Compound, Case, Theory, Remark, Result
hydroxylated (-111) surface of monoclinic HfO2 with 2.3 terminal and 2.3 bridging OH groups per nm², "C atom (bonded to 3 H and C; one of 2 alike) of intact adsorbed HNEt2, surface concentration Γ = 0.76 nm⁻²", r2SCAN+rVV10, -, bond length C-H 1.09 Å; bond length C-C 1.52 Å; height above the adsorbate-free surface's top heavy atom 1.4 Å
zircon-type ZrSiO4, "Mn-for-Si substitution, under the most favourable growth conditions for the dopant, Δμ_Mn = -4 eV and Δμ_Si = -7.11 eV relative to the elemental phases", r2SCAN with HSE06 band edges, not checked against measurements, formation energy with Fermi level at valence band top (charge +2) -1.58 eV; formation energy with Fermi level at valence band top (charge +1) -0.85 eV; formation energy with Fermi level at valence band top (charge 0) 1.43 eV; formation energy with Fermi level at valence band top (charge -1) 4.77 eV; formation energy with Fermi level at valence band top (charge -2) 9.37 eV; formation energy with Fermi level in mid gap 1.43 eV
S diffusion in bulk fcc Ir, -, RPBE, the same calculation in r2SCAN missed its lab check, migration barrier of the pair of substitutional S and a vacancy on Ir sites 1.83 eV
an O dangling bond (backed by one Si) near the interface of SiO2 on Si0.5Ge0.5(001) strained to Si, "5.3 Å into the amorphous SiO2 from interface 1, total charge 0, reaction: O-H + H′2 → O-H′ + HH′", RPBE, one path at one site in one model; the same calculation in HSE06 missed its lab check, energy of the transition state relative to the neutral passivated site alone and H2 in the gas 2.99 eV